First-principles data

Ga2HgSe2 in R-3m, No. 166 was studied in DFT-PBEsol, where its hole conductivity effective mass (directional harmonic mean) equals 0.231 m0, its shear modulus (VRH average) equals 11.17 GPa, its VRH Young's modulus equals 28.50 GPa, its elastic modulus C11 equals 69.66 GPa and its elastic modulus C12 equals 18.20 GPa. Cs4TeSeS4 in Cm, No. 8 was studied in PET-OMat-S (machine-learned potential), where its bulk modulus B_0 equals 12 GPa. LiNaH2Se2 in P1, No. 1 was studied in DFT-PBEsol, where its orientationally averaged electronic relative permittivity ε_r,∞ equals 3.410 and its n_∞ (orientational average) equals 1.847. RbCd2BO3BrCl in R3 was studied in Hartree-Fock (remark: without LO-TO splitting), where its highest Γ-point phonon frequency equals 1318 cm⁻¹. Within MACE-MPA-0 (machine-learned potential), YSr2Ba in P4/mmm, No. 123 is found to have a bulk modulus B_0 of 17 GPa. Within OFR2, HfSe in P63/mmc, No. 194 (fixed TiSe cell) is found to have a calculated energy band gap of 0.0 eV. TiLaNO2 in I212121, No. 24 was studied in AM05, where its V/N equals 12 Å3/atom. Fe2As2O7 in C2/m, No. 12 was studied in DFT-HSE06 (remark: doubtful: it relaxed to a cell whose proportions differ from the given one's by over 8%), where its formation energy from the elements equals -1.4 eV per atom. aluminum monotelluride in Fm-3m, No. 225 was studied in DFT-HSE06 (remark: without LO-TO splitting), where its highest Γ-point phonon frequency equals 133 cm⁻¹. AgLi3Cl4 in I-42m, No. 121 was studied in DFT-r2SCAN, where its V/N equals 22 Å3/atom. Within rVV10, Zr2SSe2Te in Cm, No. 8 (-1.5% strain applied along the [010] axis) (remark: without LO-TO splitting) is found to have a highest Γ-point phonon frequency of 288 cm⁻¹. AuPt4Ba in P-6m2, No. 187 was studied in r2SCAN+D3(BJ)-ATM, where its mean density of states in a window of roughly ±0.4 eV centred on E_F equals 0.628 states/eV per atom and its excess enthalpy over a mechanical mixture of P6/mmm BaPt5 and P6/mmm BaAu5 equals -7.920 meV atom⁻¹. Within DFT-r2SCAN, GaIn3As2BiSb in Cm (remark: without LO-TO splitting) is found to have a highest Γ-point phonon frequency of 236 cm⁻¹. Within DFT-HSE06, Ti2HfGeO8 in Imm2, No. 44 is found to have a calculated energy band gap of 3.2 eV. WNbS3Te in P3m1, No. 156 was studied in r2SCAN+D3(BJ), where its elastic modulus C33 equals 63.29 GPa, its elastic modulus C44 equals 12.04 GPa and its polycrystalline Poisson's ratio ν (Hill average) equals 0.251. BaGe2O3 in Imma, No. 74 was studied in DFT-PBEsol, where its S-wave velocity of the polycrystalline material equals 1.691 km/s and its Debye temperature from elastic wave velocities equals 215.1 K.